DFT results

PBEsol gives AlGa3SbAs3 in Pmm2 a bulk modulus B0 of 64 GPa. Stillinger-Weber (force field) predicts that ordered Cd0.25Zn0.75Se in R3m (-1.2% equibiaxial strain in (11-20)) (remark: without LO-TO splitting) has a highest Γ-point phonon frequency of 334 cm-1. LDA+U predicts that Mo2CaO4 in I41/amd has a maximum site-projected spin moment of 2.407 Bohr magnetons. PBEsol gives InSc2N3 in P2/m (remark: without LO-TO splitting) a highest Γ-point phonon frequency of 624 cm-1. r2SCAN predicts that Mg3Zn4O7 in R3m (+1% biaxial strain in the (0001) plane) has a mean atomic volume of 12 A^3/atom. HSE06 predicts that Rb3SeO4H in P-43m (at the lattice parameters of Cs3SeO4H) has a calculated energy band gap of 3.7 eV. r2SCAN predicts that RuTaAs in F-43m (remark: without LO-TO splitting) has a highest Γ-point phonon frequency of 244 cm-1. PBEsol gives chalcopyrite cadmium tin arsenide (uniaxial strain ∥ [110]: +3%, transverse dimensions constant) a total energy per atom referenced to zero strain of 6.954 meV per atom and an applied uniaxial stress (σ > 0 for tension) of 2.594 GPa. MACE-MPA-0 (machine-learned potential) predicts that SnGe2SeTe2 in Cm has a mean atomic volume of 29 A^3/atom. r2SCAN predicts that BaGe2Sn3 in P6/mmm has a density of 6.228 g/cm^3, a ⟨dNN⟩ of 3.122 Å, a length of lattice vector a of 6.474 Å, a c-axis length of 4.691 Å and a mean Ge-site bond distance (CN = 6) of 2.999 Å. MS-PBEl predicts that TlSr2IO6 in R3 has a mean atomic volume of 18 A^3/atom. PBEsol gives HgAsAlSeTe3 in P1 a bulk modulus B0 of 25 GPa.